Simulation summary

Q: What does DFT-HSE06 give for cubic V (Im3̄m) (+0.75% uniaxial strain along [111]) (remark: doubtful: the average over energy may be far from the value at the Fermi level itself, and can even change the other way)?
A: The D(E) averaged from about 0.2 eV below to about 0.2 eV above E_F is 1.322 states/eV per atom.

Task: estimate the mBEEF result for trigonal Pt₂CuB (P3̄m1) (on the lattice of Pt2AgB).
Answer: D(E) averaged from about 0.2 eV below to about 0.2 eV above E_F 0.254 states/eV per atom and average electron speed at the Fermi level 6.459 10⁵ m/s